Computed values

Ni5RuAl6 [Cmmm, #65] by DFT-r2SCAN => electric field gradient (EFG) V_zz at ruthenium nuclei -1.52 ×10²¹ V/m², Ru quadrupolar asymmetry parameter η_Q 0.42, magnitude of the Ru quadrupole coupling constant 16.9 MHz, Ru NQR frequency ν_NQR (highest line) 4.92 MHz
RhAuZn2 [P4/mmm] by DFT-r2SCAN => modulus of rigidity (G) 67.9 GPa, Young's modulus of elasticity 180 GPa, Poisson's ratio 0.32, mass per unit volume 12.5 g/cc, bulk modulus 169 GPa, universal elastic anisotropy (A_U) 0.58
HoCuP2 [P4/nmm] by DFT-r2SCAN => ⟨V_Bader⟩(Ho) 14.8 Å3, ⟨V_Bader⟩(Cu) 11.5 Å3, ⟨V_Bader⟩(P) 20.0 Å3
MnPd8Au2 [C2/m, #12] by DFT-r2SCAN => Mn 3d PDOS per atom integrated over occupied states 5.4, occupied Mn 3d band centre relative to E_F -2.76 eV, Pd 4d PDOS per atom integrated over occupied states 9.3, occupied Pd 4d band centre relative to E_F -2.40 eV, Au 5d PDOS per atom integrated over occupied states 9.7, occupied Au 5d band centre relative to E_F -4.03 eV